Calculated properties

bare WC(0001), ending in W, ordered monolayer of the amine C8H19N (R-NH2 → RNH2*, R = octyl), Γ = 5.47 molecules nm⁻², 2/cell
functional: rev-vdW-DF2
remark: this kind of calculation missed its lab check; such tilts were far too large
mean tilt angle θ of the tails relative to the surface normal: 23 °